monoclinic Ba₂O₆YZr in C2/m, under an applied pressure of 20 GPa by r2SCAN meta-GGA -> maximum distance from Zr to its first-shell neighbors 2.037 angstrom, relative change in volume ΔV/V0 -11.88 %